compound & case & theory & remark & segregation energy referenced to the identical defect in bulk CuAl2 (negative values favor segregation) [eV] \\
\hline
diffusion of the Cu self-interstitial along the (211) twin boundary in θ-CuAl2 & - & RPBE & not checked against measurements & -0.68 \\
diffusion of the Al vacancy along the coincidence interface of Al-terminated θ-CuAl2(001) with Ti(0001) & matched at 3:15 surface cells, rotated by 15°, Ti strained by 0.1% and -3.6% & PBEsol & the same calculation in r2SCAN missed its lab check; an idealized interface; metastable, as the host can rebuild around the defect; not relaxed in its magnetic state; the interface was relaxed in a higher electronic state & -0.49 \\